Relaxed structures from a DFT study of these cases:
- a Ga dangling bond (backed by three N) with added F near the interface of SiO2 on GaN(1-100)
- a Ga dangling bond (backed by three N) near the interface of SiO2 on GaN(1-100)

They can include metastable forms and reference structures, such as a clean host or a free molecule. Learned potentials proposed many of the starting structures, and made any amorphous part.

A periodic cell (FGa80H3N80O70Si35, charge +1, net moment 1 μB), relaxed in r2SCAN:
269
Lattice="12.7344 0 0 0 10.3688 0 -0.7418 0.9081 25.2844" pbc="T T T"
N 10.893 4.713 0.41
Ga 10.909 2.74 0.584
N 4.58 4.856 0.626
Ga 10.948 7.949 0.647
Ga 1.394 8.054 0.607
N 10.854 9.899 0.648
N 1.466 10.043 0.601
Ga 1.405 2.807 0.677
N 7.715 4.623 0.694
N 1.399 4.76 0.663
Ga 4.593 2.898 0.792
Ga 7.737 8.037 0.759
Ga 4.54 8.078 0.808
N 4.622 10.027 0.83
Ga 7.735 2.712 0.934
N 7.697 9.99 0.905
Ga 12.525 0.25 1.492
Ga 9.343 5.362 1.538
Ga 12.484 5.433 1.464
N 12.512 2.199 1.568
Ga 2.969 5.49 1.59
N 9.346 7.318 1.622
N 12.551 7.384 1.592
Ga 9.357 0.227 1.72
Ga 2.983 0.296 1.69
N 2.985 2.247 1.678
N 9.406 2.166 1.721
Ga 6.171 5.429 1.652
N 2.92 7.432 1.678
N 6.159 7.379 1.688
Ga 6.141 0.284 1.837
N 6.115 2.218 1.828
N 12.505 4.795 3.345
Ga 12.512 2.834 3.408
N 2.971 4.821 3.431
N 9.348 4.785 3.415
Ga 12.534 8.018 3.423
N 12.528 9.982 3.372
Ga 9.373 2.833 3.518
Ga 2.966 2.867 3.498
N 6.153 4.812 3.494
Ga 2.938 8.037 3.503
Ga 6.154 8.014 3.536
Ga 9.353 7.986 3.475
N 9.349 9.938 3.522
N 2.966 9.993 3.499
Ga 6.151 2.864 3.606
N 6.149 9.959 3.611
Ga 1.351 5.438 4.336
Ga 10.948 5.426 4.342
Ga 10.965 0.236 4.374
Ga 1.351 0.261 4.368
N 1.357 2.216 4.374
N 7.775 2.197 4.445
N 10.962 2.19 4.406
Ga 7.77 5.429 4.389
Ga 4.543 5.45 4.4
N 1.354 7.389 4.413
N 4.538 7.397 4.423
N 7.763 7.375 4.416
N 10.957 7.376 4.383
Ga 7.771 0.242 4.452
Ga 4.535 0.261 4.456
N 4.537 2.213 4.454
Ga 1.361 2.845 6.215
Ga 10.941 2.839 6.234
N 1.363 4.8 6.188
N 4.557 4.804 6.237
N 7.761 4.794 6.229
N 10.936 4.794 6.195
Ga 1.369 8.027 6.249
Ga 10.956 8.017 6.233
N 1.366 9.982 6.208
N 10.946 9.97 6.213
Ga 7.767 2.841 6.272
Ga 4.552 2.852 6.274
Ga 4.544 8.026 6.27
Ga 7.758 8.019 6.262
N 4.545 9.975 6.272
N 7.757 9.968 6.273
N 2.949 2.203 7.143
Ga 2.947 5.439 7.137
Ga 12.517 5.433 7.146
N 9.366 7.379 7.149
Ga 12.522 10.614 7.146
N 6.161 2.203 7.162
N 9.357 2.199 7.178
N 12.518 2.199 7.151
Ga 6.163 5.434 7.151
Ga 9.357 5.427 7.152
N -0.202 7.385 7.197
N 2.95 7.392 7.197
N 6.147 7.384 7.163
Ga 2.944 10.619 7.158
Ga 6.149 10.616 7.161
Ga 9.363 10.614 7.154
Ga -0.228 2.844 8.98
Ga 2.958 2.843 8.97
Ga 6.166 2.845 8.996
Ga 9.344 2.839 9.023
N -0.221 4.798 8.987
N 2.953 4.799 8.968
N 6.169 4.797 8.988
N 9.353 4.788 8.991
Ga 6.144 8.017 9.009
Ga 9.373 8.02 8.986
N -0.219 9.967 8.97
N 2.953 9.976 8.986
N 6.145 9.968 8.982
N 9.351 9.975 8.982
Ga -0.182 8.018 9.057
Ga 2.951 8.028 9.059
N 7.767 7.36 9.849
N 1.366 2.183 9.86
N 4.562 2.187 9.867
N 7.741 2.213 9.948
N 10.933 2.204 9.94
Ga 4.556 5.444 9.877
Ga 7.769 5.407 9.938
Ga 1.368 5.46 9.912
N 10.952 7.37 9.947
Ga 1.355 10.587 9.907
Ga 4.553 10.597 9.899
Ga 7.74 10.628 9.875
Ga 10.941 10.614 9.909
Ga 10.928 5.416 9.953
N 4.547 7.395 9.975
N 1.398 7.403 10.076
Ga 1.365 2.882 11.643
Ga 7.781 8.032 11.639
Ga 4.558 2.855 11.67
N 1.362 4.838 11.721
N 4.561 4.805 11.677
N 1.353 9.929 11.719
N 4.53 9.954 11.731
N 7.724 9.977 11.668
N 10.946 9.958 11.716
Ga 7.715 2.831 11.819
Ga 10.941 2.849 11.786
N 7.787 4.772 11.792
N 10.907 4.796 11.799
Ga 10.961 8.01 11.777
Ga 4.571 8.01 11.853
Ga 1.415 8.014 12.035
N 2.946 2.23 12.524
N 9.338 2.144 12.647
N -0.163 2.153 12.622
N 6.257 7.328 12.586
N 9.323 7.415 12.643
Ga 9.33 10.578 12.602
Ga 2.936 10.658 12.557
N 6.09 2.13 12.717
Ga 2.986 5.422 12.667
Ga 6.149 5.373 12.659
Ga 6.144 10.541 12.674
Ga -0.207 10.553 12.71
Ga -0.218 5.38 12.754
Ga 9.342 5.435 12.817
N -0.244 7.33 12.911
N 3.1 7.376 13.107
H 9.366 2.421 13.632
Si 2.894 2.859 14.185
O 2.917 4.447 14.159
O 6.002 4.389 14.177
Si 6.372 7.94 14.245
O 6.095 9.514 14.178
O 9.153 9.757 14.19
F 2.522 10.218 14.205
Si 0.027 2.778 14.26
Si 5.761 2.82 14.333
O -0.206 4.36 14.255
Si 9.213 8.162 14.26
O -0.333 9.626 14.268
Si 12.129 8.075 14.527
O 9.45 5.009 14.585
O 1.497 2.344 14.803
O 4.276 2.327 14.814
O 5.214 7.013 14.89
Si 3.654 7.492 14.915
O 7.825 7.572 14.882
O 10.59 7.711 14.947
O 11.638 1.941 15.061
O 6.679 2.128 15.431
O 3.84 8.887 15.74
O 0.167 7.401 15.762
O 2.85 6.472 15.869
Si 9.348 4.707 16.167
O 7.889 4.124 16.517
Si 11.369 2.305 16.612
O 10.377 3.547 16.62
Si 7.277 2.679 16.826
O 8.268 1.464 17.132
O 9.595 5.888 17.241
O 0.04 2.744 17.264
Si 3.941 9.16 17.336
O 10.794 1.04 17.435
Si 0.1 7.604 17.386
Si 2.787 6.428 17.506
O 0.412 9.179 17.584
O 2.826 10.29 17.669
O 1.24 6.599 17.95
O 3.633 7.712 18.019
O 6.304 2.913 18.076
O 5.32 9.628 18.066
Si 9.369 1.074 18.207
O 3.42 5.1 18.171
O 11.472 7.308 18.182
Si 1.457 10.005 18.485
Si 10.113 6.548 18.618
Si 0.435 2.525 18.814
O 9.035 10.024 18.824
O 0.833 0.989 19.061
O 1.632 3.497 19.153
O 8.933 7.512 19.151
O 9.398 2.237 19.338
Si 3.111 4.019 19.349
O 4.142 2.786 19.362
Si 5.728 2.554 19.531
O 1.829 9.035 19.701
Si 5.645 9.851 19.662
O 11.938 2.941 19.753
O 6.045 1.027 19.911
O 10.437 5.602 19.923
Si 8.561 8.9 19.863
O 6.955 8.988 20.11
Si 10.589 2.396 20.427
O 4.322 9.546 20.571
O 6.357 3.457 20.734
O 3.187 4.648 20.829
Si 2.912 8.772 20.845
O 3.269 7.215 20.893
O 10.895 0.914 20.967
O 8.167 5.343 21.162
O 5.496 5.885 21.229
O 9.438 9.085 21.233
Si 9.768 5.084 21.312
O 10.088 3.502 21.489
Si 6.685 4.819 21.532
Si 3.892 5.899 21.518
O 12.068 8.98 21.783
Si 10.725 9.908 21.794
O 2.075 9.135 22.172
O 10.344 5.773 22.704
Si 0.59 9.283 22.796
O 3.511 5.816 23.107
O 0.318 10.872 23.119
O 6.686 4.707 23.166
O 10.538 10.42 23.317
O 2.633 0.903 23.847
O 8.213 11.027 23.833
O 5.432 11.072 23.892
O 8.269 6.647 23.953
Si 9.879 6.48 24.09
Si 6.9 5.879 24.245
O 5.647 6.877 24.151
O 0.547 8.425 24.166
Si 9.752 1.036 24.28
Si 1.096 1.297 24.255
O 10.084 2.603 24.362
O 0.787 2.861 24.363
Si 4.049 6.653 24.363
O 10.449 7.936 24.371
Si 6.863 1.179 24.538
Si 4.034 1.312 24.497
O 4.096 2.907 24.543
O 3.478 8.129 24.523
H 7.076 8.728 24.505
O 6.969 2.75 24.657
H 0.688 6.01 24.982

A periodic cell (FGa80H3N80O70Si35, charge +2), relaxed in r2SCAN:
269
Lattice="12.7344 0 0 0 10.3688 0 -0.7418 0.9081 25.2844" pbc="T T T"
N 10.891 4.715 0.413
Ga 10.907 2.742 0.581
N 4.577 4.857 0.629
Ga 10.945 7.952 0.644
Ga 1.393 8.056 0.605
N 10.852 9.9 0.648
N 1.463 10.044 0.602
Ga 1.403 2.809 0.673
N 7.713 4.625 0.697
N 1.396 4.761 0.663
Ga 7.735 8.038 0.746
Ga 4.59 2.9 0.79
Ga 4.539 8.079 0.803
N 4.619 10.027 0.832
Ga 7.733 2.715 0.933
N 7.695 9.991 0.909
Ga 12.523 0.251 1.487
Ga 9.341 5.366 1.534
Ga 12.481 5.434 1.459
N 12.51 2.201 1.569
Ga 6.169 5.432 1.648
Ga 2.967 5.492 1.587
N 9.344 7.321 1.623
N 12.549 7.386 1.592
Ga 9.354 0.228 1.715
Ga 2.981 0.298 1.686
N 2.982 2.248 1.679
N 9.403 2.168 1.721
N 2.919 7.434 1.679
N 6.157 7.382 1.688
Ga 6.139 0.285 1.834
N 6.113 2.219 1.829
N 12.503 4.799 3.346
Ga 12.51 2.838 3.405
N 2.969 4.824 3.433
N 9.346 4.789 3.417
Ga 12.533 8.022 3.42
N 12.526 9.985 3.373
Ga 9.371 2.837 3.514
Ga 2.964 2.87 3.495
N 6.151 4.815 3.496
Ga 2.937 8.041 3.501
Ga 6.153 8.018 3.531
Ga 9.352 7.99 3.47
N 9.348 9.942 3.523
N 2.964 9.996 3.5
Ga 6.149 2.869 3.605
N 6.147 9.963 3.612
Ga 1.348 5.441 4.334
Ga 10.946 5.43 4.339
Ga 7.769 0.246 4.449
Ga 10.963 0.24 4.371
Ga 1.349 0.265 4.365
N 1.355 2.219 4.375
N 7.774 2.201 4.445
N 10.961 2.194 4.405
Ga 7.768 5.434 4.386
Ga 4.541 5.455 4.397
N 1.353 7.393 4.413
N 4.537 7.401 4.423
N 7.762 7.38 4.415
N 10.955 7.381 4.383
Ga 4.533 0.265 4.453
N 4.536 2.217 4.454
Ga 10.94 2.844 6.231
Ga 1.361 2.85 6.213
N 1.362 4.804 6.189
N 4.557 4.808 6.238
N 7.76 4.798 6.23
N 10.936 4.798 6.196
Ga 1.369 8.031 6.247
Ga 10.955 8.022 6.23
N 1.366 9.986 6.209
N 10.945 9.973 6.214
Ga 7.767 2.846 6.271
Ga 4.552 2.857 6.273
Ga 4.545 8.03 6.268
Ga 7.758 8.023 6.259
N 4.545 9.979 6.272
N 7.757 9.972 6.273
N 2.949 2.207 7.142
N 12.518 2.203 7.15
Ga 2.945 5.444 7.137
Ga 12.515 5.437 7.145
N 9.366 7.383 7.149
Ga 12.521 10.619 7.144
N 6.161 2.207 7.162
N 9.357 2.203 7.177
Ga 6.162 5.438 7.151
Ga 9.356 5.432 7.152
N -0.202 7.388 7.196
N 2.95 7.396 7.197
N 6.148 7.388 7.162
Ga 2.942 10.623 7.157
Ga 6.149 10.62 7.16
Ga 9.362 10.619 7.152
Ga -0.227 2.847 8.98
Ga 2.96 2.846 8.97
Ga 6.167 2.848 8.996
Ga 9.345 2.842 9.022
N -0.22 4.801 8.987
N 2.954 4.801 8.968
N 6.17 4.8 8.989
N 9.354 4.79 8.991
Ga 6.146 8.019 9.009
Ga 9.376 8.023 8.986
N -0.218 9.969 8.969
N 2.954 9.978 8.985
N 6.147 9.97 8.981
N 9.352 9.977 8.98
Ga -0.18 8.021 9.057
Ga 2.953 8.031 9.06
N 7.769 7.361 9.849
N 1.367 2.184 9.858
N 4.564 2.189 9.867
N 7.743 2.215 9.948
N 10.935 2.205 9.938
Ga 4.556 5.447 9.879
Ga 7.769 5.409 9.941
Ga 1.368 5.463 9.914
N 10.954 7.372 9.947
Ga 1.356 10.589 9.907
Ga 4.554 10.599 9.9
Ga 7.741 10.631 9.876
Ga 10.941 10.616 9.909
Ga 10.928 5.419 9.955
N 4.549 7.397 9.974
N 1.4 7.405 10.075
Ga 1.367 2.881 11.646
Ga 7.784 8.031 11.642
Ga 4.56 2.854 11.674
N 1.364 4.837 11.721
N 4.562 4.804 11.677
N 1.354 9.929 11.716
N 4.532 9.954 11.73
N 7.726 9.977 11.667
N 10.947 9.957 11.714
Ga 7.717 2.83 11.823
Ga 10.943 2.848 11.788
N 7.789 4.771 11.793
N 10.909 4.796 11.798
Ga 10.964 8.009 11.78
Ga 4.572 8.01 11.856
Ga 1.419 8.015 12.042
N 2.948 2.228 12.524
N 9.34 2.142 12.647
N -0.162 2.152 12.621
N 6.259 7.327 12.585
N 9.325 7.413 12.643
Ga 9.332 10.577 12.606
Ga 2.938 10.656 12.56
N 6.093 2.129 12.718
Ga 2.987 5.424 12.672
Ga 6.149 5.374 12.664
Ga 6.146 10.54 12.677
Ga -0.207 10.553 12.711
Ga -0.216 5.381 12.76
Ga 9.344 5.434 12.822
N -0.241 7.33 12.912
N 3.1 7.377 13.105
H 9.367 2.419 13.632
Si 2.894 2.856 14.189
O 2.916 4.445 14.159
O 6.001 4.386 14.177
Si 6.373 7.937 14.248
O 6.099 9.511 14.176
O 9.152 9.753 14.189
F 2.51 10.196 14.198
Si 0.027 2.773 14.264
Si 5.762 2.817 14.339
O -0.203 4.357 14.255
Si 9.214 8.158 14.263
O -0.34 9.626 14.265
Si 12.13 8.075 14.533
O 9.461 4.998 14.585
O 1.498 2.336 14.8
O 4.276 2.321 14.811
O 5.212 7.009 14.884
Si 3.655 7.495 14.924
O 7.825 7.564 14.88
O 10.591 7.705 14.946
O 11.636 1.937 15.06
O 6.677 2.123 15.434
O 3.849 8.891 15.741
O 0.171 7.405 15.765
O 2.848 6.474 15.869
Si 9.359 4.699 16.172
O 7.897 4.112 16.502
Si 11.377 2.294 16.618
O 10.393 3.546 16.625
Si 7.288 2.668 16.828
O 8.285 1.455 17.115
O 9.593 5.884 17.241
O 0.053 2.726 17.259
Si 3.94 9.163 17.341
O 10.802 1.03 17.437
Si 0.099 7.604 17.391
Si 2.785 6.428 17.51
O 0.406 9.18 17.591
O 2.818 10.288 17.666
O 1.239 6.599 17.953
O 3.632 7.713 18.018
O 6.332 2.906 18.087
O 5.316 9.634 18.071
Si 9.373 1.062 18.204
O 3.421 5.1 18.169
O 11.466 7.305 18.178
Si 1.454 10.004 18.491
Si 10.111 6.544 18.621
Si 0.439 2.52 18.817
O 9.032 10.013 18.816
O 0.833 0.985 19.076
O 1.637 3.493 19.152
O 8.928 7.503 19.153
O 9.396 2.226 19.334
O 4.152 2.786 19.347
Si 3.116 4.015 19.345
Si 5.735 2.551 19.537
O 11.934 2.942 19.742
O 1.832 9.03 19.702
Si 5.644 9.85 19.668
O 6.045 1.024 19.922
O 10.44 5.598 19.923
Si 8.557 8.893 19.861
O 6.952 8.982 20.111
Si 10.589 2.392 20.421
O 4.322 9.54 20.578
O 6.356 3.455 20.742
O 3.195 4.639 20.828
Si 2.914 8.765 20.847
O 3.265 7.208 20.898
O 10.9 0.912 20.966
O 8.169 5.342 21.163
O 5.498 5.885 21.238
O 9.435 9.084 21.23
Si 9.768 5.078 21.311
O 10.088 3.497 21.486
Si 6.687 4.818 21.534
Si 3.893 5.892 21.518
O 12.062 8.975 21.784
Si 10.721 9.906 21.789
O 2.071 9.131 22.173
O 10.341 5.767 22.706
Si 0.585 9.28 22.791
O 3.509 5.808 23.109
O 0.313 10.867 23.121
O 6.694 4.708 23.171
O 10.533 10.416 23.315
O 2.63 0.9 23.848
O 8.21 11.03 23.835
O 5.428 11.068 23.894
O 8.269 6.656 23.963
Si 9.879 6.479 24.087
Si 6.9 5.884 24.245
O 5.642 6.877 24.157
O 0.547 8.42 24.166
Si 9.75 1.036 24.276
Si 1.093 1.297 24.252
O 10.084 2.603 24.363
O 0.784 2.86 24.363
Si 4.045 6.649 24.36
O 10.459 7.932 24.375
Si 6.859 1.177 24.537
Si 4.031 1.312 24.495
O 4.093 2.907 24.544
O 3.467 8.124 24.525
H 7.071 8.732 24.499
O 6.96 2.75 24.659
H 0.686 6.009 24.981

A periodic cell (FGa80H3N80O70Si35), relaxed in r2SCAN:
269
Lattice="12.7344 0 0 0 10.3688 0 -0.7418 0.9081 25.2844" pbc="T T T"
N 10.897 4.713 0.411
Ga 10.909 2.74 0.592
N 4.576 4.849 0.63
Ga 10.936 7.945 0.649
Ga 1.395 8.053 0.612
N 10.855 9.899 0.647
N 1.468 10.042 0.602
Ga 1.408 2.804 0.685
N 7.716 4.619 0.696
N 1.399 4.757 0.669
Ga 7.742 8.025 0.69
Ga 4.597 2.892 0.803
Ga 4.553 8.069 0.805
N 4.626 10.023 0.827
Ga 7.736 2.708 0.945
N 7.702 9.995 0.901
Ga 12.524 0.247 1.495
Ga 9.341 5.371 1.541
Ga 12.484 5.433 1.468
N 12.515 2.197 1.573
Ga 2.971 5.489 1.595
N 9.345 7.32 1.624
N 12.55 7.384 1.589
Ga 9.35 0.22 1.722
Ga 2.99 0.291 1.693
N 2.985 2.242 1.684
N 9.409 2.164 1.725
Ga 6.174 5.435 1.652
N 2.924 7.43 1.676
N 6.164 7.378 1.684
Ga 6.152 0.275 1.837
N 6.116 2.214 1.834
N 12.506 4.793 3.347
Ga 12.512 2.831 3.413
N 2.972 4.818 3.435
N 9.349 4.782 3.416
Ga 12.532 8.015 3.424
N 12.529 9.979 3.373
Ga 9.374 2.83 3.519
Ga 2.969 2.863 3.503
N 6.154 4.809 3.494
Ga 2.943 8.033 3.504
Ga 6.161 8.007 3.522
Ga 9.352 7.978 3.463
N 9.351 9.935 3.523
N 2.968 9.99 3.5
Ga 6.151 2.86 3.607
N 6.15 9.956 3.61
Ga 1.352 5.436 4.338
Ga 10.947 5.427 4.343
Ga 10.963 0.23 4.376
Ga 1.354 0.257 4.369
N 1.358 2.213 4.379
N 7.777 2.194 4.448
N 10.964 2.187 4.41
Ga 7.771 5.429 4.389
Ga 4.548 5.45 4.401
N 1.356 7.388 4.413
N 4.542 7.395 4.425
N 7.765 7.373 4.42
N 10.958 7.376 4.387
Ga 7.772 0.235 4.452
Ga 4.542 0.255 4.457
N 4.538 2.21 4.459
Ga 1.362 2.843 6.217
Ga 10.941 2.837 6.235
N 1.363 4.798 6.191
N 4.558 4.802 6.239
N 7.762 4.791 6.231
N 10.937 4.792 6.197
Ga 1.369 8.025 6.249
Ga 10.955 8.014 6.23
N 1.367 9.98 6.211
N 10.947 9.968 6.217
Ga 4.552 2.849 6.274
Ga 7.767 2.838 6.271
Ga 4.546 8.024 6.266
Ga 7.759 8.016 6.257
N 4.545 9.974 6.274
N 7.758 9.967 6.276
N 2.949 2.202 7.147
Ga 2.95 5.439 7.138
Ga 12.517 5.433 7.146
Ga 12.522 10.612 7.147
N 6.162 2.201 7.166
N 9.357 2.198 7.182
N 12.519 2.198 7.155
Ga 6.165 5.433 7.151
Ga 9.357 5.427 7.152
N -0.2 7.384 7.201
N 2.951 7.392 7.201
N 6.148 7.383 7.167
N 9.366 7.378 7.153
Ga 2.946 10.616 7.159
Ga 6.151 10.613 7.161
Ga 9.363 10.611 7.155
Ga -0.228 2.844 8.98
Ga 2.956 2.843 8.969
Ga 6.165 2.845 8.994
Ga 9.343 2.839 9.021
N -0.222 4.799 8.991
N 2.953 4.8 8.972
N 6.169 4.798 8.992
N 9.353 4.788 8.994
Ga 6.143 8.018 9.005
Ga 9.372 8.021 8.983
N -0.22 9.967 8.975
N 2.951 9.977 8.99
N 6.144 9.969 8.986
N 9.35 9.976 8.986
Ga -0.183 8.019 9.055
Ga 2.951 8.029 9.058
N 1.365 2.184 9.863
N 4.562 2.188 9.869
N 10.932 2.205 9.943
Ga 4.557 5.446 9.875
Ga 7.769 5.409 9.936
Ga 1.369 5.462 9.911
N 7.766 7.361 9.853
Ga 1.355 10.587 9.907
Ga 4.553 10.598 9.898
Ga 7.739 10.628 9.875
Ga 10.94 10.614 9.909
N 7.74 2.214 9.951
Ga 10.927 5.418 9.951
N 4.547 7.397 9.979
N 10.951 7.372 9.95
N 1.397 7.404 10.081
Ga 1.365 2.885 11.641
Ga 7.779 8.035 11.638
Ga 4.556 2.858 11.667
N 1.361 4.842 11.724
N 4.56 4.809 11.679
N 1.353 9.932 11.724
N 4.529 9.957 11.735
N 7.722 9.981 11.672
N 10.945 9.962 11.72
Ga 7.715 2.834 11.815
Ga 10.939 2.851 11.783
N 7.787 4.775 11.795
N 10.905 4.799 11.801
Ga 4.57 8.013 11.849
Ga 10.958 8.014 11.773
Ga 1.411 8.016 12.027
N 2.946 2.235 12.526
N 9.337 2.147 12.649
N -0.163 2.157 12.624
N 6.256 7.332 12.591
N 9.322 7.419 12.646
Ga 9.328 10.581 12.601
Ga 2.935 10.661 12.557
N 6.088 2.134 12.717
Ga 2.985 5.424 12.664
Ga 6.148 5.376 12.656
Ga 6.142 10.543 12.673
Ga -0.208 10.555 12.709
Ga -0.22 5.383 12.751
Ga 9.341 5.438 12.814
N -0.245 7.333 12.912
N 3.1 7.379 13.111
H 9.364 2.426 13.632
Si 2.894 2.864 14.183
O 6.004 4.395 14.18
O 2.918 4.452 14.16
Si 6.372 7.946 14.245
O 6.095 9.519 14.183
O 9.157 9.762 14.194
F 2.531 10.244 14.213
Si 0.026 2.784 14.256
Si 5.761 2.825 14.328
O -0.21 4.365 14.257
Si 9.213 8.167 14.258
O -0.329 9.629 14.273
Si 12.128 8.079 14.522
O 9.449 5.013 14.588
O 4.277 2.336 14.818
O 1.496 2.355 14.807
O 5.215 7.021 14.899
Si 3.653 7.492 14.908
O 7.825 7.579 14.886
O 10.59 7.716 14.95
O 11.639 1.944 15.06
O 6.682 2.132 15.424
O 3.828 8.888 15.739
O 0.166 7.402 15.761
O 2.85 6.473 15.867
Si 9.348 4.709 16.166
O 7.89 4.126 16.522
Si 11.367 2.304 16.609
O 10.377 3.548 16.622
Si 7.274 2.681 16.82
O 8.264 1.466 17.132
O 9.597 5.888 17.243
O 0.037 2.738 17.267
Si 3.938 9.158 17.333
O 10.79 1.039 17.43
Si 0.099 7.604 17.381
Si 2.786 6.428 17.502
O 0.413 9.179 17.584
O 2.826 10.289 17.674
O 1.24 6.599 17.947
O 3.633 7.71 18.017
O 6.294 2.91 18.065
O 5.319 9.625 18.061
Si 9.366 1.077 18.205
O 3.418 5.099 18.167
O 11.473 7.309 18.182
Si 1.457 10.001 18.489
Si 10.114 6.549 18.62
Si 0.433 2.519 18.816
O 9.031 10.028 18.824
O 0.831 0.983 19.066
O 1.634 3.49 19.145
O 8.935 7.517 19.148
O 9.399 2.243 19.332
Si 3.109 4.021 19.348
O 4.143 2.791 19.366
Si 5.73 2.555 19.526
O 1.831 9.026 19.699
Si 5.643 9.85 19.657
O 11.939 2.941 19.756
O 6.045 1.026 19.901
O 10.438 5.605 19.924
Si 8.562 8.902 19.865
O 6.954 8.988 20.105
Si 10.587 2.397 20.428
O 4.319 9.549 20.564
O 6.369 3.455 20.721
O 3.171 4.654 20.825
Si 2.912 8.771 20.849
O 3.278 7.217 20.896
O 10.89 0.913 20.959
O 8.167 5.346 21.153
O 5.488 5.869 21.228
O 9.439 9.088 21.232
Si 9.768 5.089 21.317
O 10.085 3.505 21.486
Si 6.688 4.814 21.533
Si 3.886 5.895 21.527
O 12.069 8.988 21.781
Si 10.724 9.912 21.801
O 2.072 9.139 22.169
O 10.355 5.776 22.7
Si 0.589 9.289 22.8
O 3.486 5.808 23.107
O 0.323 10.879 23.116
O 6.693 4.687 23.158
O 10.541 10.43 23.316
O 2.637 0.904 23.845
O 8.22 11.055 23.822
O 8.272 6.608 23.939
O 5.435 11.087 23.887
Si 9.879 6.475 24.095
O 5.634 6.832 24.134
Si 6.899 5.859 24.246
O 0.545 8.43 24.166
Si 9.754 1.045 24.285
Si 1.101 1.298 24.261
O 10.101 2.61 24.363
O 0.791 2.862 24.366
Si 4.041 6.636 24.367
O 10.438 7.936 24.365
Si 6.869 1.183 24.543
Si 4.037 1.316 24.501
O 4.084 2.911 24.545
O 3.479 8.117 24.52
H 7.052 8.739 24.467
O 6.965 2.757 24.663
H 0.69 6.005 24.987
